Within r²SCAN+rVV10, BaAuP in Cmcm is found to have a DOS at E_F with SOC of 0.012 per eV per atom.
Within r2SCAN meta-GGA, CaMg7Ag5 in Imm2 is found to have a free-carrier plasma energy without interband screening of 5.22 eV, a smallest principal value of unscreened ħω_p of 4.83 eV, a lowest plasmon frequency of 9.19 eV, a −Re(ε)/Im(ε) at a wavelength of 633 nm of 2.8, a percentage of solar radiation absorbed by an opaque slab of 16 % and a luminous transmittance T_lum for a 10 nm thin film of 41 %.
Ni9CuSi2 in P4/mmm, #123 was studied in r2SCAN meta-GGA, where its fractional change in magnetic moment per fractional change in volume equals 1.32 and its K equals 226 GPa.
Ba3PdIn2 in C2/c, #15 was studied in r2SCAN meta-GGA, where its electric field gradient V_zz at Pd equals -13.5 ×10²¹ V/m², its electric field gradient asymmetry η at the palladium nucleus equals 0.25, its magnitude of the Pd quadrupole coupling constant equals 216 MHz, its frequency of the uppermost Pd NQR line equals 63.9 MHz, its electric field gradient V_zz at In equals -9.47 ×10²¹ V/m² and its electric field gradient asymmetry η at the indium nucleus equals 0.26.
Within r2SCAN meta-GGA, Sr8AgZn2 in Cm, #8 is found to have a resistivity × MFP, worst axis of 63.5 ×10⁻¹⁶ Ω m² and a spin polarization P of the electric current of 7 %.
Au2ZnSn2 in P21/m was studied in r2SCAN meta-GGA, where its interband part of Im ε(ω) at a photon energy of 0.5 eV equals 162, its interband part of Im ε(ω) at a photon energy of 0.75 eV equals 92, its interband part of Im ε(ω) at a photon energy of 1 eV equals 60, its interband part of Im ε(ω) at a photon energy of 1.25 eV equals 43, its interband part of Im ε(ω) at a photon energy of 1.5 eV equals 31 and its interband part of Im ε(ω) at a photon energy of 2 eV equals 17.
AuCrSe4 in P2/m, #10 was studied in r2SCAN meta-GGA, where its ΔE to next VB (same spin) equals 0.55 eV.
Pd3BiP in Imma, #74 was studied in r2SCAN meta-GGA, where its average net Bader charge per Pd atom equals -0.17 e, its average net Bader charge per Bi atom equals 0.61 e and its average net Bader charge per P atom equals -0.09 e.
Within r2SCAN meta-GGA, LaScTeO6 in P-31c, #163 is found to have an average volume of lanthanum atoms by Bader partitioning of 19.4 Å³, an average volume of scandium atoms by Bader partitioning of 8.4 Å³, an average volume of tellurium atoms by Bader partitioning of 8.4 Å³ and an average volume of oxygen atoms by Bader partitioning of 15.1 Å³.
Within r2SCAN meta-GGA, LaCu5 in F-43m, #216 (remark: metallic, and in good metals electrons carry most of the heat) is found to have a Wiedemann–Franz estimate of κ_e at room temperature of 25 W/m·K, a Pugh's ductility index (B/G) of 4.07, a longitudinal sound velocity of 4.12 km s⁻¹, a transverse sound velocity of 1.77 km s⁻¹, an average acoustic velocity of 2.00 km s⁻¹, a θ_D of 241 K and a κ_L,min of 0.69 W/m·K. In the lab, LaCu5 (Haucke compound, P6/mmm) shows a Debye temperature of 258.9 K (polycrystal, calorimetric, low-temperature calorimetry).
Within HSE06 hybrid DFT, CsPb(CO3)2 in C2/c, #15 is found to have a theoretical SOC-corrected band gap of 0.00 eV.
Within r²SCAN+rVV10 shifted to the HSE06 gap, Li2(N2H4)(BH4)2 in P212121, #19 is found to have a zero-frequency electronic refractive index of 1.56, an optical dielectric constant of 2.44, a refractive index at 589 nm of 1.58, an optical birefringence (λ → ∞) of 0.034, an optical birefringence at 589 nm of 0.035 and an Abbe no. of 55.
Within r2SCAN meta-GGA, CaAg2Ga2 in P4/nmm is found to have an Ag 4d electron count per atom (filled states) of 9.7, a barycentre of the filled part of the Ag 4d band referenced to the Fermi energy of -5.38 eV, a Ga 4s electron count per atom (filled states) of 1.4, a barycentre of the filled part of the Ga 4s band referenced to the Fermi energy of -6.31 eV, a Ga 4p electron count per atom (filled states) of 2.6 and a barycentre of the filled part of the Ga 4p band referenced to the Fermi energy of -2.59 eV.
C4H14CdCl2N2O5S in P21 was studied in r²SCAN+rVV10, where its electric field gradient V_zz at Cd equals -1.90 ×10²¹ V/m², its electric field gradient asymmetry η at the cadmium nucleus equals 0.50, its electric field gradient V_zz at S equals -1.09 ×10²¹ V/m², its electric field gradient asymmetry η at the sulfur nucleus equals 0.45, its magnitude of the S quadrupole coupling constant equals 1.84 MHz and its frequency of the uppermost S NQR line equals 0.950 MHz.
Within r²SCAN+rVV10, CsPrSiTe4 in P21/m, #11 is found to have a valence-band separation E_v1 − E_v2 of 0.26 eV.
Within r2SCAN meta-GGA, Sr2Pd3Ag in P63/mmc, #194 is found to have a NN Pd–Ag separation of 2.81 Å, a Pd–Pd nearest-neighbor distance of 2.81 Å and a NN Sr–Pd separation of 3.28 Å.
Within r2SCAN meta-GGA, MnPd4Pt in Cmmm, #65 is found to have a modulus of the Mn atomic spin moment with SO coupling of 4.12 μ_B, a modulus of the Pd atomic spin moment with SO coupling of 0.24 μ_B, a modulus of the Pt atomic spin moment with SO coupling of 0.29 μ_B and a net spin magnetic moment including spin–orbit interaction of 5.36 μB per formula unit.
Within r²SCAN+rVV10, Li2TlReCl8 in P-1 is found to have an enthalpy of formation of -1.3 eV/atom.
LaY2InO in P4/mmm was studied in r2SCAN meta-GGA, where its modulus of elasticity in shear equals 42.6 GPa, its tensile modulus equals 108 GPa, its Poisson ratio equals 0.27, its calculated density equals 6.35 g cm⁻³, its K equals 78.7 GPa and its A_U equals 0.36.
MgTiTeO6 in P-31c, #163 was studied in r2SCAN meta-GGA, where its effective mass of electrons in the (001) plane equals 0.88 m0 and its electron effective mass along the c axis equals 4.0 m0.
Within r2SCAN meta-GGA, HfNi4Ga in F-43m, #216 is found to have a Ga 4p electron count per atom (filled states) of 2.6 and a barycentre of the filled part of the Ga 4p band referenced to the Fermi energy of -4.13 eV.
SrBe2Si2O7 in Pmn21, #31 was studied in r²SCAN shifted to the HSE06 gap, where its photon energy hν at the 1 per micron onset of direct absorption equals 7.96 eV, its theoretical absorption onset relative to the band gap equals 0.60 eV, its photon energy hν at the 10 per micron onset of direct absorption equals 8.64 eV, its linear absorption coefficient (direct transitions, 589 nm) equals 0.00 per μm and its ideal solar cell efficiency η (thickness L = 0.5 μm, direct absorption) equals 0.0 %.
Fe9Co7 in Pm-3m, #221 was studied in r2SCAN meta-GGA, where its 3d-projected local density of states at the Fermi level per eV per iron atom equals 0.15 and its 3d-projected local density of states at the Fermi level per eV per cobalt atom equals 0.091.
Ba4IrPt in C2/c, #15 was studied in r²SCAN+rVV10, where its theoretical E_g equals 0.0 eV.
Y3O2(SeO3)2Cl in Pnma, #62 was studied in r2SCAN meta-GGA, where its NN Se–O separation equals 1.67 Å, its NN Y–O separation equals 2.20 Å and its NN Y–Cl separation equals 2.98 Å.
Y2Rh5AgGe2 in P4/mbm was studied in r2SCAN meta-GGA, where its resistivity × MFP, worst axis equals 27.8 ×10⁻¹⁶ Ω m².
Within r2SCAN meta-GGA, Zr2Ni2Zn in Immm, #71 is found to have a hyperbolic window width of 0.00 eV and an average interband ε₂ between 800 and 2500 nm of 41.
Within r2SCAN meta-GGA, GdFe2B2 in I4/mmm is found to have a site-resolved magnetic moment (Gd) of 7.12 μ_B, a site-resolved magnetic moment (Fe) of -1.71 μ_B and a site-resolved magnetic moment (B) of 0.12 μ_B.
Within r2SCAN meta-GGA, Ba3Pt2Au4 in C2/m is found to have a real part of the dielectric constant at a wavelength of 633 nm of 5.5 and an imaginary relative permittivity (2nk) at 633 nm of 9.3.
Within r²SCAN+U shifted to the HSE06 gap, Cs3CeAc2O6 in C2/m is found to have a theoretical absorption onset relative to the band gap of 1.07 eV, a photon energy hν at the 10 per micron onset of direct absorption of 5.78 eV, a linear absorption coefficient (direct transitions, 589 nm) of 0.71 per μm and an ideal solar cell efficiency η (thickness L = 0.5 μm, direct absorption) of 15.4 %.
tetragonal ZrOS in P4/nmm was studied in r2SCAN meta-GGA, where its Pugh's ductility index (B/G) equals 1.92, its longitudinal sound velocity equals 7.37 km s⁻¹, its transverse sound velocity equals 4.08 km s⁻¹, its average acoustic velocity equals 4.55 km s⁻¹, its θ_D equals 565 K and its κ_L,min equals 1.5 W/m·K.
Within r2SCAN meta-GGA, RbNa6SbO6 in R-3m, #166 is found to have an E_above_hull of 49 meV atom⁻¹, an atomisation energy per atom of 3.48 eV/atom, a calculated density of 3.76 g cm⁻³ and a formation enthalpy with spin-orbit coupling of -1.558 eV/atom.